Calculated properties

r2SCAN gives CrSi15N32 (space group R-3) (remark: the magnetic order is undecided) a largest local moment of 1.82 μB, a μ_0M_s of 0.07 T and an energy change from FM to the most stable non-FM ordering of 1 meV per magnetic atom. r2SCAN+rVV10 gives AcBiO3 (space group P2_1/c) a cell volume per atom of 16.9 Å³ per atom.